DFT results

[GGA-PBEsol] Si3Ge7 in No. 160, (0001) plane strained biaxially by -2%: mean atomic volume = 21.2 Å³/atom
[r²SCAN] Mg3Mn3Se4Te2 in No. 156, (0001) plane strained biaxially by +1% (remark: not the ground state; without LO-TO splitting): ω_max(Γ) = 304 1/cm